r²SCAN+rVV10 predicts that Tm3InO (space group Pm-3m) has a theoretical density of 10.57 g cm⁻³, an energy relative to competing phases of 23 meV/atom and a DOS at the Fermi level of 0.56 per eV per atom. HSEsol gives CsErHgSe3 (space group Cmcm) (remark: without LO-TO splitting) an ω_max(Γ) of 205 cm-1. r²SCAN+DMFT at 600 K with a fixed double counting, paramagnetic, with an assumed rate for phonons predicts that TiCo5 (space group Cmmm) (remark: with mostly assumed scattering) has a DMFT resistivity at 600 K of 49 μΩ·cm. r²SCAN0 predicts that CuZn2F5 (space group Cmcm) (remark: without LO-TO splitting) has an ω_max(Γ) of 539 cm-1. Boltzmann equation in r²SCAN+rVV10, with Rb's mass set to 39 predicts that RbLiZnS2 (space group I-4m2) (temperature: 300, grain: 50, mass of: Rb, mass: 39.0) has a wave-like tunneling fraction of the lattice thermal conductivity at 300 K from the Boltzmann transport equation in r2SCAN with the mass of one element altered of 2.00 %, a r2SCAN BTE 4ph share of heat-carrying phonon scattering at T = 300 K with mass substitution on one element of 13.6 %, a phonon mean free path at 50% cumulative lattice thermal conductivity at 300 K (BTE, r2SCAN, one element's mass changed) of 27.5 nm, a lattice thermal conductivity along the a axis at 300 K from the Boltzmann transport equation in r2SCAN with the atomic mass of one element changed of 5.21 W/m-K, a phonon thermal conductivity along the b axis at T = 300 K from r²SCAN Boltzmann transport calculations with the mass of one atomic species modified of 5.21 W/m-K and a phonon thermal conductivity in the c direction at 300 K from the BTE with r2SCAN force constants and one element assigned a different mass of 2.14 W/m-K. perturbation theory (r²SCAN+U) predicts that Sr3Ga2P4 (space group C2/c) has an ε∞ used in AMSET of 8.2. r2SCAN predicts that In2Ga3As3S3 (space group Pmm2) has an average volume per atom of 24.9 Å³ per atom. r2SCAN gives a (101)-oriented surface of Li2CrO4 (space group Pmn2_1) (spin-unpolarized) a surface formation energy of 0.32 J/m^2. In experiments on LuPO4 (I41/amd), the refractive index is 1.675 (at 589 nm, in the basal plane). r²SCAN, of the electrons alone, at long wavelengths predicts that zircon-type LuPO4 (space group I41/amd) has a double refraction of 0.095 and an index of refraction of 1.779. isotropic Eliashberg theory in r²SCAN predicts that BaCa6Mg6 (space group R3m) (spin-orbit: if heavy) has a superconducting critical temperature Tc from the isotropic Eliashberg equations of 0.0 K. r2SCAN gives Cs2Ba(TeO3)2 (space group R-3m) an average volume per atom of 23.6 Å³ per atom. r2SCAN gives Sc4Pd2In5 (space group Pbam) an average volume per atom of 21.2 Å³ per atom.